compound & space group & system & functional & remark & relaxation volume [Å3] \\
\hline
TaN & P-62m & interstitial F, most stable site, F next to 4 Ta and 6 N & r2SCAN meta-GGA & rough, from a coarse k-mesh & 6.1 \\